Computed values

Task: estimate the r2SCAN+U result for MgCo4(P2O7)4 (P1, no. 1).
Answer: Co 3d PDOS per atom integrated over occupied states 6.7, occupied Co 3d band center relative to the valence band maximum -4.76 eV, P 3p PDOS per atom integrated over occupied states 1.1, occupied P 3p band center relative to the valence band maximum -5.41 eV, O 2p PDOS per atom integrated over occupied states 5.0 and occupied O 2p band center relative to the valence band maximum -3.05 eV

Task: estimate the r²SCAN result for Y4Rh5In (P4/mmm).
Answer: Y 4d PDOS per atom integrated over occupied states 2.0, centre of gravity of the occupied Y 4d states with respect to the Fermi energy -2.57 eV, Rh 4d PDOS per atom integrated over occupied states 8.4, centre of gravity of the occupied Rh 4d states with respect to the Fermi energy -2.45 eV, In 5s PDOS per atom integrated over occupied states 1.0 and centre of gravity of the occupied In 5s states with respect to the Fermi energy -6.56 eV

Task: estimate the r2SCAN+rVV10 result for Sr2AcPaAs4 (P2/m, no. 10).
Answer: Ac 6d PDOS per atom integrated over occupied states 2.0, Ac 5f PDOS per atom integrated over occupied states 0.4, occupied Ac 5f band center relative to the valence band maximum -2.53 eV, Pa 6d PDOS per atom integrated over occupied states 2.8, Pa 5f PDOS per atom integrated over occupied states 1.6 and occupied Pa 5f band center relative to the valence band maximum -1.01 eV

Task: estimate the r²SCAN result for Pd7SnP2 (I4/mmm).
Answer: P 3p PDOS per atom integrated over occupied states 3.5 and centre of gravity of the occupied P 3p states with respect to the Fermi energy -5.45 eV

Q: What does r²SCAN give for Y2Co2Zn (Immm, no. 71)?
A: The Y 4d PDOS per atom integrated over occupied states is 2.3, the centre of gravity of the occupied Y 4d states with respect to the Fermi energy is -1.99 eV, the Co 3d PDOS per atom integrated over occupied states is 7.9, the centre of gravity of the occupied Co 3d states with respect to the Fermi energy is -2.02 eV, the Zn 3d PDOS per atom integrated over occupied states is 9.9 and the centre of gravity of the occupied Zn 3d states with respect to the Fermi energy is -7.30 eV.

Task: estimate the r2SCAN+rVV10 result for RaPb2Br6 (P-31m, no. 162).
Answer: Pb 6s PDOS per atom integrated over occupied states 2.0, occupied Pb 6s band center relative to the valence band maximum -6.18 eV, Pb 6p PDOS per atom integrated over occupied states 1.3, Br 4p PDOS per atom integrated over occupied states 5.5 and occupied Br 4p band center relative to the valence band maximum -1.47 eV

Task: estimate the r2SCAN+rVV10 result for Nb3WTe6Se2 (Imm2).
Answer: Nb 4d PDOS per atom integrated over occupied states 4.3, centre of gravity of the occupied Nb 4d states with respect to the Fermi energy -2.25 eV, W 5d PDOS per atom integrated over occupied states 4.9, centre of gravity of the occupied W 5d states with respect to the Fermi energy -2.61 eV, Te 5s PDOS per atom integrated over occupied states 1.8 and centre of gravity of the occupied Te 5s states with respect to the Fermi energy -11.12 eV

Task: estimate the r²SCAN result for TiTa3Nb3 (P21/m, no. 11).
Answer: Ti 3d PDOS per atom integrated over occupied states 2.8, centre of gravity of the occupied Ti 3d states with respect to the Fermi energy -1.21 eV, Ta 5d PDOS per atom integrated over occupied states 4.0, centre of gravity of the occupied Ta 5d states with respect to the Fermi energy -1.70 eV, Nb 4d PDOS per atom integrated over occupied states 4.4 and centre of gravity of the occupied Nb 4d states with respect to the Fermi energy -1.61 eV

Task: estimate the r²SCAN result for La2Zn7Ge (P-4m2).
Answer: La 5d PDOS per atom integrated over occupied states 2.8, centre of gravity of the occupied La 5d states with respect to the Fermi energy -1.94 eV, La 4f PDOS per atom integrated over occupied states 0.2, centre of gravity of the occupied La 4f states with respect to the Fermi energy -1.45 eV, Zn 3d PDOS per atom integrated over occupied states 10 and centre of gravity of the occupied Zn 3d states with respect to the Fermi energy -7.33 eV

Q: What does r²SCAN give for MgCuAu4Al2 (R-3m, no. 166)?
A: The Cu 3d PDOS per atom integrated over occupied states is 9.8, the centre of gravity of the occupied Cu 3d states with respect to the Fermi energy is -2.80 eV, the Au 5d PDOS per atom integrated over occupied states is 9.7, the centre of gravity of the occupied Au 5d states with respect to the Fermi energy is -5.58 eV, the Al 3p PDOS per atom integrated over occupied states is 2.8 and the centre of gravity of the occupied Al 3p states with respect to the Fermi energy is -4.32 eV.

Task: estimate the r2SCAN+U result for Tl2PbNi2O6 (C2/m, no. 12).
Answer: Tl 6s PDOS per atom integrated over occupied states 1.3, centre of gravity of the occupied Tl 6s states with respect to the Fermi energy -4.70 eV, Tl 6p PDOS per atom integrated over occupied states 0.8, centre of gravity of the occupied Tl 6p states with respect to the Fermi energy -4.29 eV, Pb 6s PDOS per atom integrated over occupied states 1.0 and centre of gravity of the occupied Pb 6s states with respect to the Fermi energy -7.84 eV

Task: estimate the r²SCAN result for BaGa2Ge2O8 (C2/c).
Answer: Ba 5p PDOS per atom integrated over occupied states 5.9, occupied Ba 5p band center relative to the valence band maximum -9.80 eV, Ga 4s PDOS per atom integrated over occupied states 0.5, occupied Ga 4s band center relative to the valence band maximum -5.37 eV, Ga 4p PDOS per atom integrated over occupied states 0.8 and occupied Ga 4p band center relative to the valence band maximum -2.82 eV

Q: What does r2SCAN+rVV10 give for H14SiC4N2F6 (P-1)?
A: The N 2p PDOS per atom integrated over occupied states is 4.0, the occupied N 2p band center relative to the valence band maximum is -5.31 eV, the H 1s PDOS per atom integrated over occupied states is 0.6, the occupied H 1s band center relative to the valence band maximum is -3.89 eV, the Si 3p PDOS per atom integrated over occupied states is 0.6 and the occupied Si 3p band center relative to the valence band maximum is -3.87 eV.

Q: What does r²SCAN give for Ti4RuBi2 (I4/mcm)?
A: The Bi 6p PDOS per atom integrated over occupied states is 3.8 and the centre of gravity of the occupied Bi 6p states with respect to the Fermi energy is -3.03 eV.

Task: estimate the r²SCAN result for HgRhPuO6 (P-31c, no. 163).
Answer: Hg 5d PDOS per atom integrated over occupied states 9.9, occupied Hg 5d band center relative to the valence band maximum -5.68 eV, Rh 4d PDOS per atom integrated over occupied states 7.1, occupied Rh 4d band center relative to the valence band maximum -3.04 eV, Pu 6d PDOS per atom integrated over occupied states 1.5 and occupied Pu 6d band center relative to the valence band maximum -4.95 eV

Task: estimate the r²SCAN result for Co6Ga5Al (Cmmm, no. 65).
Answer: Co 3d PDOS per atom integrated over occupied states 8.0, centre of gravity of the occupied Co 3d states with respect to the Fermi energy -1.80 eV, Ga 4s PDOS per atom integrated over occupied states 1.0, centre of gravity of the occupied Ga 4s states with respect to the Fermi energy -7.80 eV, Ga 4p PDOS per atom integrated over occupied states 2.4 and centre of gravity of the occupied Ga 4p states with respect to the Fermi energy -4.59 eV

Task: estimate the r²SCAN result for Sc2MgIr4In (P4/mmm, no. 123).
Answer: In 5p PDOS per atom integrated over occupied states 2.3 and centre of gravity of the occupied In 5p states with respect to the Fermi energy -3.69 eV

Task: estimate the r²SCAN result for Np2Mo3Si4 (P21/c, no. 14).
Answer: Np 6d PDOS per atom integrated over occupied states 2.8, centre of gravity of the occupied Np 6d states with respect to the Fermi energy -3.25 eV, Np 5f PDOS per atom integrated over occupied states 4.0, centre of gravity of the occupied Np 5f states with respect to the Fermi energy -0.93 eV, Mo 4d PDOS per atom integrated over occupied states 5.3 and centre of gravity of the occupied Mo 4d states with respect to the Fermi energy -2.50 eV

Task: estimate the r2SCAN+rVV10 result for Au5Bi2Sb2 (C2/m, no. 12).
Answer: Au 5d PDOS per atom integrated over occupied states 9.7, centre of gravity of the occupied Au 5d states with respect to the Fermi energy -4.73 eV, Bi 6s PDOS per atom integrated over occupied states 1.9, centre of gravity of the occupied Bi 6s states with respect to the Fermi energy -11.07 eV, Bi 6p PDOS per atom integrated over occupied states 3.2 and centre of gravity of the occupied Bi 6p states with respect to the Fermi energy -3.29 eV

Q: What does r2SCAN+rVV10 give for C28H36N12 (P-1)?
A: The C 2p PDOS per atom integrated over occupied states is 2.7, the occupied C 2p band center relative to the valence band maximum is -5.57 eV, the H 1s PDOS per atom integrated over occupied states is 0.7, the occupied H 1s band center relative to the valence band maximum is -5.84 eV, the N 2p PDOS per atom integrated over occupied states is 3.3 and the occupied N 2p band center relative to the valence band maximum is -4.07 eV.

Q: What does r²SCAN give for V12FeSn3 (Pmmm)?
A: The Sn 5p PDOS per atom integrated over occupied states is 3.2 and the centre of gravity of the occupied Sn 5p states with respect to the Fermi energy is -3.52 eV.

Q: What does r²SCAN give for La3CuO2Se3 (Pnma)?
A: The O 2p PDOS per atom integrated over occupied states is 4.7, the occupied O 2p band center relative to the valence band maximum is -3.72 eV, the Se 4p PDOS per atom integrated over occupied states is 4.7 and the occupied Se 4p band center relative to the valence band maximum is -2.87 eV.

Q: What does r²SCAN give for RbBa3BiO6 (R-3c)?
A: The Rb 4p PDOS per atom integrated over occupied states is 5.9, the occupied Rb 4p band center relative to the valence band maximum is -9.32 eV, the Ba 5p PDOS per atom integrated over occupied states is 5.9, the occupied Ba 5p band center relative to the valence band maximum is -10.69 eV, the Bi 6s PDOS per atom integrated over occupied states is 1.0 and the occupied Bi 6s band center relative to the valence band maximum is -8.01 eV.

Q: What does r²SCAN give for Ce6Mg23P (Fm-3m, no. 225)?
A: The Ce 5d PDOS per atom integrated over occupied states is 2.8, the centre of gravity of the occupied Ce 5d states with respect to the Fermi energy is -1.36 eV, the Ce 4f PDOS per atom integrated over occupied states is 1.1, the centre of gravity of the occupied Ce 4f states with respect to the Fermi energy is -0.51 eV, the P 3p PDOS per atom integrated over occupied states is 3.7 and the centre of gravity of the occupied P 3p states with respect to the Fermi energy is -2.77 eV.